With r2SCAN, we obtain for Ho3GaO6(010) (space group Cmc21, no. 36) (top layer 2 O, then O) (remark: 4f levels left out) an occupied surface-state level above the bulk VBM of 0.67 eV, an onset of empty surface states below the bulk CB edge of 0.61 eV and a mean tensile surface stress (τ11 + τ22)/2 of 1.5 N/m. Calculations on selenium-site fluorine (F_Se) in Ba2B4Se13 (space group P21/c, no. 14) (Wyckoff position 4e at (0.46, 0.23, 0.94)) with HSE06 yield an ε(+/0) − Ev of 0.72 eV, an Ec − ε(+/0) of 1.52 eV, an ε(0/−) − Ev of 0.78 eV and an Ec − ε(0/−) of 1.47 eV. With HSE06, we obtain for ordered MgSn0.5Si0.5P2(001) (space group I-4, no. 82) (top layer a half layer of P, then MgSn, from the bulk band edges) a conduction band minimum below the vacuum level of 3.68 eV. Calculations on interstitial sulfur (S_i) in MgS (space group R3m, no. 160) with r2SCAN with HSE06 band edges yield a ZPL energy for hole capture by the -2 charge state of 2.78 eV, a relaxation energy E_rel (hole capture, initial charge -2) of 0.92 eV, an emission peak energy for radiative hole capture in charge state -2 of 1.85 eV and a FWHM at 300 K of the luminescence from hole capture by a centre of charge -2 of 0.54 eV. With r2SCAN, we obtain for AgCd2AlS4(001) (space group I-42m, no. 121) (top layer a half layer of Cd, then 2 S, from the bulk band edges) a conduction band minimum below the vacuum level of 3.95 eV. Calculations on the (10-11) surface of Rb5InPb8 (space group R-3m) (ending in half a plane of Rb over Rb and Pb) with r2SCAN yield a surface energy of 0.18 J m-2. With r2SCAN+rVV10, we obtain for LaHAt2 (space group P63/mmc) an energy above hull (E_hull) of 0.0 meV atom⁻¹, a crystal density of 7.37 g/cc and a formation energy per atom including spin-orbit coupling of -1.225 eV atom⁻¹. With HSE06, we obtain for migration of the chlorine interstitial in bixbyite Y2O3 (q = -1) a migration barrier for 3D percolation of 1.94 eV. Calculations on In5As3S3(110) (space group Pmm2, no. 25) (top layer a half layer of In, then S, from the bulk band edges) with r2SCAN+rVV10 yield a conduction band minimum below the vacuum level of 4.86 eV. With r2SCAN, we obtain for Pd3In7(110) (space group Im-3m, no. 229) (top layer a half layer of In, then Pd) a work function of 4.11 eV. With r2SCAN+rVV10, we obtain for SrZn2Sb2(0001) (space group P-3m1, no. 164) (top layer Zn, then Sb) an outward displacement of the outermost Zn atoms relative to the slab centre of -0.33 Å. With r2SCAN+rVV10, we obtain for a configurationally random alloy of Sn0.5Ge0.5Se (space group Pnma, no. 62) a ⟨dNN(Ge–Se)⟩ of 2.57 Å and a ⟨dNN(Sn–Se)⟩ of 2.76 Å. With DD-RSH-CAM, we obtain for S on Hg's site in HgBeS2 (space group I-42d) an ε(−/2−) − Ev of 2.27 eV and an Ec − ε(−/2−) of 0.58 eV. With HSE06, we obtain for migration of the nickel interstitial in bixbyite Sc2O3 (q = +2, unpaired electrons: 2) (remark: this method missed its lab check) a migration energy Em for 3D transport of 1.89 eV. Calculations on tantalum-site tungsten (W_Ta) in Ag3TaS4 (space group P-43m, no. 215) with HSE06 yield an ε(+/0) − Ev of 1.15 eV, an Ec − ε(+/0) of 1.63 eV, an ε(0/−) − Ev of 2.45 eV and an Ec − ε(0/−) of 0.33 eV. With r2SCAN, we obtain for MgBeS2(101) (space group I-42d, no. 122) (top layer a half layer of S, then Mg) a computed Eg,surf of 3.66 eV. With r2SCAN+rVV10 with HSE06 band edges, we obtain for mercury-site lithium (Li_Hg) in HgIn4As4Se (space group R3m, no. 160) (defect formation energy minimized over growth conditions) a midgap formation energy of 0.97 eV. With HSE06, we obtain for the (001) surface of Rb2PaF7 (space group C2/c) (ending in F over F and Rb, from the bulk band edges) a conduction band minimum below the vacuum level of 3.23 eV. Calculations on PuSbI6 (space group C2, no. 5) with r2SCAN+rVV10 yield a magnetic moment per atom of 0.62 Bohr magnetons per atom. With r2SCAN with HSE06 band edges, we obtain for interstitial O in Cs3LiTi7O16 (space group P1) (in the growth that favours it most) a ΔEf(q = +2) with the Fermi energy at the VBM of -0.44 eV, a ΔEf(q = +1) with the Fermi energy at the VBM of 0.35 eV, a ΔEf(q = 0) with the Fermi energy at the VBM of 1.84 eV, a ΔEf(q = -1) with the Fermi energy at the VBM of 4.74 eV and a ΔEf(q = -2) with the Fermi energy at the VBM of 6.60 eV. With r2SCAN+U+rVV10, we obtain for Pb2Mn3O8 (space group C2/m) a saturation magnetic polarisation Js of 0.62 T. Calculations on Sr2SnS4(110) (space group Ama2, no. 40) (top layer S, then 3 S, from the bulk band edges) with r2SCAN+rVV10 yield an ionization potential of 6.76 eV. Calculations on As migration by the interstitial mechanism in CuAu-ordered Ga2SbAs (space group P-4m2) (path: the easiest that leads in all three directions) with r2SCAN+rVV10 on a learned potential's paths yield a 3D migration barrier of 1.81 eV. With r2SCAN, we obtain for oxygen vacancy migration in anatase TiO2 (q = +2) (remark: not checked against measurements) an E_mig for a single NN jump of 2.46 Å of 0.02 eV.